Calculated properties

When one CO molecule in densified form of amorphous SiO₂ (at one cell's lowest site, centred 2.56 Å from the nearest atom of the undisturbed glass, closest contact C to O 2.69 Å, at rest) is calculated with r2SCAN+rVV10 (remark: the glass is a bond-switching model), the Bader charge of the molecule is -0.01 e, the bond length in the molecule is 1.136 Å, the largest displacement of an atom of the glass is 0.19 Å and the strain energy of the glass is 0.07 eV.